First-principles data

DD-r²SCAN predicts that Mn on Hf's site in monoclinic HfO2 (P21/c) (net spin 5 μB at charge +2 and 4 μB at charge +1) (remark: the spin is unsure; from an extrapolated curve; such values missed their lab check) has a relaxation energy in charge state +2, from the equilibrium geometry of charge state +1 of 1.10 eV and a HR factor, q = +2, starting at the q = +1 geometry of 35. LAK on r²SCAN geometries gives a Ga atom (bonded to 5 O; 3.44 Å from the defect) at an O vacancy (charge 0; the missing O was bonded to 3 Ga; nearest metals Ga at 1.5 Å, Ga at 1.6 Å, Ga at 2.2 Å, Ga at 3.4 Å and Ga at 3.5 Å) in Ga<sub>2</sub>O<sub>3</sub> in the amorphous state (remark: such values missed their lab check; a learned potential made the glass) a ⁷¹Ga quadrupolar coupling constant C_Q of 15.1 MHz. PBEsol on r²SCAN+rVV10 geometries gives a rutile TiO<sub>2</sub> supercell (16 formula units) with 1 Al and 1 Ta substituting for Ti atoms (lowest arrangement found, stress-free, space group Fmmm, the ideal rutile cell's axes a ≤ b) (remark: this method missed its lab check) an electronic contribution to the permittivity along a of 6.96, an electronic dielectric constant ε<sub>∞</sub> along b of 6.96 and an electronic (ion-clamped) permittivity along c of 8.27. r²SCAN gives N_O in amorphous In-Ga-Zn-O (In:Ga:Zn = 3:1:1) (at an O site originally bonded to Zn at 1.92 Å, In at 2.06 Å, In at 2.08 Å) (remark: a learned potential made the glass; not checked against measurements, and a related check on crystals missed; a single hole may be bound too weakly; one site in one model) a defect correlation energy U_eff of 0.33 eV. RPBE//rev-vdW-DF2 gives the elementary step SiI<sub>3</sub>OC(CH<sub>3</sub>)(CHC(CH<sub>3</sub>)(O))* → acac* + SiI<sub>3</sub>* over the Ni/Si-terminated NiSi(111) slab (acac: acetylacetonate) (remark: only an estimate, as no saddle converged) a saddle-point energy with respect to the gaseous reactant of 0.51 eV. rev-vdW-DF2 predicts that dissociation of adsorbed SiCl<sub>2</sub>I into SiClI* and Cl* on Si-terminated CoSi<sub>2</sub>(111) (remark: this method missed its lab check) has an activation barrier relative to the adsorbed reactant of 0.31 eV. PBE0-D3(BJ)//ωB97X-D3(BJ) gives SiBr<sub>4</sub> + SiCl<sub>3</sub> → SiBr<sub>3</sub> + SiBrCl<sub>3</sub> (abstraction, gas phase) (remark: the same calculation in ωB97M-V missed its lab check on activation energies) a doublet TS enthalpy relative to isolated reactants (T = 298 K) of 17.3 kJ/mol. r²SCAN+rVV10 gives the reaction RuO4 → RuO3* + O* at a full inhibitor layer of pyrrole (bound by pyrrole → C4H4N* + ½ H2; 4.0 per nm²) on clean Cu(111) surface (1.48 nm² cell) (remark: the inhibitors move aside, over an unknown barrier) a r‡(Ru–O) for the reacting atoms of 2.32 Å, a r‡(Ru–Cu) for the reacting atoms of 2.48 Å and a r‡(O–Cu) for the reacting atoms of 1.91 Å. LAK on r²SCAN geometries predicts that an In atom (bonded to 5 O; to 6 O without the defect; 3.72 Å from the defect) at an O vacancy (charge +2; the missing O was bonded to 4 In; nearest metals In at 2.3 Å, In at 2.5 Å, In at 2.6 Å, In at 2.7 Å and Zn at 3.2 Å) in amorphous indium zinc oxide with an atomic In:Zn ratio of 5:1 (remark: such values missed their lab check, which had only other elements; a learned potential made the glass; the sign means little, as η is near 1) has a ¹¹⁵In C_Q of -164 MHz. PBE0-D3(BJ) on r²SCAN+rVV10 geometries gives the reaction Si-O + H2O → Si-OH + H-O of one molecule with one Si-O bond in amorphous SiO_x (x = 1.5) in a supercell of composition Si<sub>44</sub>O<sub>66</sub> (at one 1.63 Å bond picked for a low product, with the attacked Si bonded to 4 O, and the leaving O to 2 Si at an angle of 153° to the bond) (remark: not checked against measurements; the glass is a bond-switching model) a pre-reaction complex (PRC) formation energy from the free gas molecule and the empty glass host of -0.55 eV. ωB97M-V//ωB97X-D3(BJ) gives the splitting of Ta(OH)<sub>4</sub>⁺ in vacuum into neutral Ta(OH)<sub>3</sub> and the OH cation (remark: not checked against measurements) a 0 K dissociation energy of 12.15 eV. ωB97M-V/SMD//B3LYP-D4 predicts that the aqueous oxidation of the Si-Ge bond of SiF3-GeH3 (a cluster model of SiGe) by HO2⁻ (3 further explicit waters, etchant at 1 mol/L, an alternative to the lowest path found, multistep oxidation) (remark: this method missed its lab check; rough, as a constrained structure stands in for a saddle; ωB97M-V's barriers for Ge and SiGe are far above those from measured etch rates) has a maximum Gibbs energy rise from the reactants or any minimum to a later transition state at 25 °C of 53.0 kJ/mol. r²SCAN gives an O atom (bonded to 1 In and 2 Ga; 3.95 Å from the defect) at interstitial H (charge +1; as a hydroxyl; nearest metals Ga at 2.4 Å, In at 2.7 Å, In at 2.8 Å, Ga at 3.1 Å and Ga at 3.3 Å) in amorphous In-Ga oxide (In:Ga = 1:1) (remark: not checked against measurements; a learned potential made the glass; without the cell's charged background, about 0.2 eV higher per unit of positive charge; with the core hole its sign may differ) an O 1s XPS binding energy shift (initial-state approximation) referenced to the mean of all O sites in the defect-free film of 0.25 eV and a defect-induced initial-state shift in the O 1s binding energy of the same atom of -0.10 eV. rev-vdW-DF2//r²SCAN+rVV10 gives the reaction [C6H6N]* + Mo(PhEt)2 → [C6H6N]Mo(PhEt)* + PhEt (Mo(PhEt)2 = bis(ethylbenzene)molybdenum) at a full inhibitor layer of aniline (bound by aniline + OH* → C6H6N* + H2O; 4.5 per nm²) on amorphous Al<sub>2</sub>O<sub>3</sub> with 7.2 OH/nm² (1.11 nm² cell) (remark: not checked against measurements; from a constrained structure, not a true saddle; one patch of a glass that a learned potential made; the slab has a lower form) an apparent activation energy relative to the separated reactants of 3.67 eV. LAK ΔSCF on r²SCAN geometries predicts that a Ga atom (neighbours O at 1.78, 1.83, 1.87 and 1.88 Å; nearest metal In at 3.01 Å) in amorphous In-Ga oxide (In:Ga = 3:1) (defect-free, quenched sample 4) (remark: not checked against measurements; a learned potential made the glass) has a ΔBE(Ga 2p) relative to the Ga mean in the defect-free film of 0.04 eV. ωB97M-V//ωB97X-D3(BJ) gives gaseous GeOF (name: fluorooxogermanium) (remark: spin-contaminated) an O 2p character of the orbital vacated on vertical ionization of 84 %, a Ge 4s character of the orbital vacated on vertical ionization of 8 % and an RMS radius of the vertically ionized orbital of 1.2 Å.